Calculated properties

Calculations on an O–O defect pair (OAs–OAs) in GaAs (gallium arsenide) (charge +2, atom: Ga with 2 O at 1.98 Å and 2 As at 2.56 Å, 2.0 Å from the defect) with r²SCAN ΔSCF (remark: such values missed their lab check, which had only other elements; one k-point can split like atoms by about 0.3 eV) yield an initial-state part of the Ga 2p shift (relative to the perfect crystal) of 0.77 eV and a final-state (screening) part of the Ga 2p shift (relative to the perfect crystal) of 0.38 eV.